Calculated properties

formula, symmetry, case, theory, remark, result
tetragonal CaIr2Zn4, "I4/mmm, No. 139", "neutral Ca vacancy, supercell size: 28 atoms", r²SCAN, -, electronic DOS in a window of about ±0.4 eV centered on the Fermi energy 0.512 states/eV per atom
tetragonal Ni2PdS4, "I41/amd, No. 141", "substitutional Zn on the Ni site, 1/8 substitution", WC, -, electronic DOS in a window of about ±0.4 eV centered on the Fermi energy 0.545 states/eV per atom
La7Pt28Al20Sn, R-3, -, r2SCAN-L, -, electronic DOS in a window of about ±0.4 eV centered on the Fermi energy 0.298 states/eV per atom
tetragonal Cu8Sn, "I4/mmm, No. 139", -, BEEF-vdW, -, electronic DOS in a window of about ±0.4 eV centered on the Fermi energy 0.298 states/eV per atom
cubic Ni4UZn, "F-43m, No. 216", -, HSE, -, electronic DOS in a window of about ±0.4 eV centered on the Fermi energy 0.676 states/eV per atom
r-Al2Ti, -, "substitutional W on the Al site (next to 8 Al and 4 Ti), 1/16 substitution", GGA-PBEsol, -, electronic DOS in a window of about ±0.4 eV centered on the Fermi energy 0.501 states/eV per atom
rocksalt indium monoselenide, -, -, HISS, -, electronic DOS in a window of about ±0.4 eV centered on the Fermi energy 0.380 states/eV per atom
tetragonal Al8Ir15RuTi8, "I-4m2, No. 119", -, GGA-PBEsol, -, electronic DOS in a window of about ±0.4 eV centered on the Fermi energy 0.278 states/eV per atom
monoclinic HfTe8TiVZr, "Cm, No. 8", -, rev-vdW-DF2, -, electronic DOS in a window of about ±0.4 eV centered on the Fermi energy 0.509 states/eV per atom; spin polarisation near the Fermi level 32.25 %; largest on-site spin moment 1.407 μB; mixing enthalpy with respect to C2/m Zr2TiVTe8 and C2/m Hf2TiVTe8 0.166 meV atom⁻¹
trigonal Mn4NbW, "P-3m1, No. 164", -, HSE, -, electronic DOS in a window of about ±0.4 eV centered on the Fermi energy 0.865 states/eV per atom
InB2P2As, P3m1, -, optB88-vdW, -, electronic DOS in a window of about ±0.4 eV centered on the Fermi energy 0.151 states/eV per atom
cubic NiTa3, "Pm-3n, No. 223", -, r²SCAN, -, electronic DOS in a window of about ±0.4 eV centered on the Fermi energy 0.981 states/eV per atom
tetragonal CoFe6Ni3, "P4mm, No. 99", -, r²SCAN, -, electronic DOS in a window of about ±0.4 eV centered on the Fermi energy 0.704 states/eV per atom; spin polarisation near the Fermi level -63.31 %; largest on-site spin moment 2.952 μB
tetragonal NpPd2Si2, "I4/mmm, No. 139", "substitutional Zn on the Si site, 1/10 substitution", PBEsol+SOC, not the ground state, electronic DOS in a window of about ±0.4 eV centered on the Fermi energy 1.448 states/eV per atom; M_tot per cell 16.75 μB; largest on-site spin moment 3.138 μB; magnitude of the largest atomic orbital magnetic moment 3.169 μB
tetragonal NiPt2Zn, "P4/mmm, No. 123", "neutral Zn vacancy, supercell size: 32 atoms", MS1, -, electronic DOS in a window of about ±0.4 eV centered on the Fermi energy 0.612 states/eV per atom; spin polarisation near the Fermi level -28.92 %; M_tot per cell 10.71 μB; largest on-site spin moment 1.040 μB
BaInO3, Pm-3m, "neutral Ba-on-In antisite, 35-atom cell", HSE, -, electronic DOS in a window of about ±0.4 eV centered on the Fermi energy 0.308 states/eV per atom
monoclinic Al2Au4Sr3, "C2/m, No. 12", -, r²SCAN, -, electronic DOS in a window of about ±0.4 eV centered on the Fermi energy 0.514 states/eV per atom
YRu2Ga2B, P4/mmm, "Mn substituting for Ru, 1 in 8", HSE, -, electronic DOS in a window of about ±0.4 eV centered on the Fermi energy 0.287 states/eV per atom
tetragonal Al3CoRhRu, "P4mm, No. 99", "substitutional Ga on the Al site (next to 4 Rh and 4 Ru), 1/12 substitution", GGA-PBEsol, -, electronic DOS in a window of about ±0.4 eV centered on the Fermi energy 0.431 states/eV per atom
tetragonal AuBi3Pd12, "P4/mmm, No. 123", -, r²SCAN, -, electronic DOS in a window of about ±0.4 eV centered on the Fermi energy 0.472 states/eV per atom
orthorhombic AuCa5Si2, "Fmmm, No. 69", "substitutional Hf on the Ca site (site 2 of 3), 1/20 substitution", MS-B86bl, -, electronic DOS in a window of about ±0.4 eV centered on the Fermi energy 0.533 states/eV per atom
tetragonal CaP2Pd4, "P42/mnm, No. 136", "substitutional La on the Ca site, x_La = 12.5%", optB86b-vdW, -, electronic DOS in a window of about ±0.4 eV centered on the Fermi energy 0.534 states/eV per atom
cubic AsCu3S4, "P-43m, No. 215", "neutral Cu vacancy, supercell size: 32 atoms", GGA-PBEsol, -, electronic DOS in a window of about ±0.4 eV centered on the Fermi energy 0.458 states/eV per atom
CaLaFe2O6, R32, "neutral La-on-Ca antisite, 40-atom cell", r²SCAN, -, electronic DOS in a window of about ±0.4 eV centered on the Fermi energy 0.247 states/eV per atom; spin polarisation near the Fermi level -13.55 %; M_tot per cell 35.06 μB; largest on-site spin moment 3.651 μB